Formula, Symmetry, System, Method, Remark, Result
tungsten diphosphide, C2/m, -, AM05, -, density of states within about 0.2 eV of the Fermi level 0.286 states/eV per atom
quaternary Heusler CoMnNiSn, -, -, r2SCAN, -, density of states within about 0.2 eV of the Fermi level 0.236 states/eV per atom; mean Fermi velocity 7.392 10⁵ m/s; spin polarisation near the Fermi level 30.18 %; largest spin moment on one atom 3.828 μB
Al₃Ru₃Ta₂, Pmmm, lattice fixed to that of Ta₂Ru₃Co₃, PBEsol, -, density of states within about 0.2 eV of the Fermi level 0.708 states/eV per atom
Cl₃LiNb, P6₃/mmc, -, PBE, doubtful, density of states within about 0.2 eV of the Fermi level 0.469 states/eV per atom
CaCdGe, P6̄2m, -, r2SCAN, doubtful, density of states within about 0.2 eV of the Fermi level 0.059 states/eV per atom
MgO₃V, Pm3̄m, -, PBE, -, density of states within about 0.2 eV of the Fermi level 0.323 states/eV per atom
α-moly disilicide, -, "ε_[110] = -0.8%, uniaxial", PBE, -, "density of states within about 0.2 eV of the Fermi level 0.087 states/eV per atom; energy relative to the unstrained cell 1.224 meV/atom; uniaxial stress, positive in tension -3.462 GPa"
NbSe₂Te₂Y, P6̄m2, P = 2 GPa, rev-vdW-DF2, -, density of states within about 0.2 eV of the Fermi level 0.980 states/eV per atom